Ti-Ni-Bi compound Ti$_3$Ni$_4$Bi$_4$ (space group #121), at a temperature of 300 K
functional: r²SCAN
cubic forces at classical thermal displacements percent of harmonic: 15
four phonon percent of heat carrying phonons scattering: 5
tunnelling percent of conductivity: 1

MgSi$_2$B$_{12}$ (space group #62)
functional: r²SCAN
rms displacement along one axis at 0 K (Mg): 0.057 Å
rms displacement along one axis at 0 K (Si): 0.041 Å
rms displacement along one axis at 0 K (B): 0.051 Å